DFT results

| Compound | Space group | System | Functional | Remark | Impurity–vacancy binding energy (positive if attractive) [eV] |
|---|---|---|---|---|---|
| NTa | P-6m2 | vacancy-assisted Zn migration, on N's site, paired with a vacancy of N | optB86b-vdW on r2SCAN geometries | not checked against measurements; may not be converged with the cell's size | 0.81 |
| Al3Ru2 | I4/mmm | vacancy-assisted Ta migration, starting from Ta on Ru's site and a vacancy of Ru, whose lowest pair has Ta moved to Al's site | r²SCAN | not checked against measurements; the host rearranges differently round the pair and the lone vacancy | 0.28 |
| CTa2 | P-3m1 | vacancy-assisted K migration, on Ta's site, paired with a vacancy of Ta | optB86b-vdW on r2SCAN geometries | not checked against measurements | 2.85 |
| NbSi2 | P6222 | vacancy-assisted Cu migration, on Nb's site, paired with a vacancy of Nb | RPBE on r2SCAN geometries | not checked against measurements | 0.12 |
| NbAl3 | I4/mmm | Si migration by the vacancy mechanism, on Al's site, paired with a vacancy of Al | optB86b-vdW on r2SCAN geometries | not checked against measurements | 0.30 |
| NZr | Fm-3m | vacancy-assisted Rh migration, on Zr's site, paired with a vacancy of Zr | RPBE on r2SCAN geometries | not checked against measurements | -0.01 |
| RuTi | Pm-3m | vacancy-assisted Sb migration, on Ti's site, paired with a vacancy of Ti | r²SCAN | not checked against measurements | 0.34 |
| Mo3Si | Pm-3n | vacancy-assisted vanadium migration, on Mo's site, paired with a vacancy of Mo | PBEsol on r2SCAN geometries | not checked against measurements | -0.04 |
| CMo | P-6m2 | vacancy-assisted In migration, on Mo's site, paired with a vacancy of Mo | PBEsol on r2SCAN geometries | not checked against measurements; the host rearranges differently round the pair and the lone vacancy | 1.16 |
| CNb | Fm-3m | vacancy-assisted Mg migration, on Nb's site, paired with a vacancy of Nb | r²SCAN | not checked against measurements | -0.09 |
| Al3Ni2 | P-3m1 | vacancy-assisted Ga migration, on Ni's site, paired with a vacancy of Ni | PBEsol on r2SCAN geometries | not checked against measurements | 0.19 |
| IrSi | Pnma | vacancy-assisted Co migration, on Si's site, paired with a vacancy of Si, axes b < a < c | PBEsol on r2SCAN geometries | not checked against measurements | 0.17 |
| Ti3SiC2 | P63/mmc | Cr migration by the vacancy mechanism, on Si's site, paired with a vacancy of Si | optB86b-vdW on r2SCAN geometries | not checked against measurements | -0.02 |
| CZr | Fm-3m | vacancy-assisted Re migration, on Zr's site, paired with a vacancy of Zr | r²SCAN | not checked against measurements | 1.30 |
| AlSc | Pm-3m | vacancy-assisted Ir migration, on Sc's site, paired with a vacancy of Sc | optB86b-vdW on r2SCAN geometries | not checked against measurements; a lower resting form in this method isn't counted; may not be converged with the cell's size | 0.12 |
| TiC | Fm-3m | Fe migration by the vacancy mechanism, on C's site, paired with a vacancy of C | optB86b-vdW on r2SCAN geometries | not checked against measurements | 0.13 |